Simulation summary

* thermal ALD of Ru on Ru(0001) from Ru(C6H6)(tmm), then H2, doses: 10 Pa for 2 s then 100 Pa for 10 s, with 5 s purges, tmm: trimethylenemethane: a mean-field microkinetic model on optB88-vdW//rev-vdW-DF2 (worse than guessing on published processes) (remark: this model missed its lab check; the model has no sink for the precursor's carbon, so any that stays limits growth; self-limited growth, with solid C favoured) net areal density of Ru atoms added per cycle at 300 °C 1.4 atoms/nm², net areal density of Ru atoms added per cycle at 400 °C 2.0 atoms/nm²
* gas-phase ion-pair formation e⁻ + MgMe(NH2) → Mg(NH2)⁺ + CH3⁻ + e⁻: PBE0-D3(BJ)//ωB97X-D3(BJ) (remark: not checked against measurements) thermochemical threshold E<sub>th</sub>(0 K) 9.87 eV